crystal, symmetry, case, method, remark, result, observed
rhombohedral W4C3, "R3m, #160", -, LDA, doubtful: it includes the strain energy of another functional's geometry, formation energy 0.08 eV/atom, -
trigonal Sn2ReMoS8, "P3m1, #156", -, rVV10, "doubtful: differences from other cells or methods may come from unequal k-meshes, smearings or other settings; without LO-TO splitting", highest zone-center phonon frequency 398 cm-1, -
Nb5Ag, Cmmm, on the lattice of Nb5Cu, MACE-MPA-0 (machine-learned potential), -, lowest optical phonon at the zone centre (negative if imaginary) 82.91 cm⁻¹, -
orthorhombic In3GaP2As2, "Amm2, #38", [100]–[010] shear strain: +2.25%, RS-DDH, -, theoretical smallest direct gap 0.584 eV, -
α-bismuth iron oxide, -, +2% (10-10) biaxial strain, LDA, -, largest spin moment on one atom 3.849 μB, unstrained BiFeO3 (R3c): ordered moment 3.75 μB (for Fe)
LaYMo2N6, Pm, -1.2% uniaxial strain along [001], PBEsol, -, volume 15.8 Å³/atom, -
trigonal lithium hexafluorobismuthate, "P312, #149", -, HSE06, -, lowest optical phonon at the zone centre (negative if imaginary) 109.5 cm⁻¹, -
monoclinic Fe5Ga, "C2/m, #12", -, PBEsol, -, net magnetic moment 1.82 μB/atom, -